Simulation summary

rocksalt nickel(II) oxide(100) | r²SCAN+U | surface energy σ 1.14 J m-2
Mn3B2(010) (Cmmm, orthorhombic) | r2SCAN | surface energy σ 1.81 J m-2
KZr3F13(0001) (R-3m, rhombohedral) | r²SCAN+rVV10 | surface energy σ 0.22 J m-2
VRh (I41/amd), (001) surface | r2SCAN | surface energy σ 2.46 J m-2
NbFeGe(112) (Pnma, orthorhombic) | r2SCAN | surface energy σ 1.92 J m-2
Zr2Ti6CrMn6Fe9(10-11) (R-3m, rhombohedral) | r2SCAN | surface energy σ 2.52 J m-2
Ca2TiO4(001) (Pbam, orthorhombic) | r2SCAN | surface energy σ 1.05 J m-2
LaTcO2N(101) (Pnma, orthorhombic) | r2SCAN | surface energy σ 1.37 J m-2
TaPtAs (Pnma), (201) surface | PBEsol | surface energy σ 1.09 J m-2
PrB2O4Cl(101) (P21, monoclinic) | r²SCAN+rVV10 | surface energy σ 0.89 J m-2
CoBrF (Pmn21), (101) surface | r²SCAN+rVV10 (remark: perhaps lowered by a distortion) | surface energy σ 0.21 J m-2
Sc4Co2Pd5Sn4(110) (P-42m, tetragonal) | r2SCAN | surface energy σ 1.31 J m-2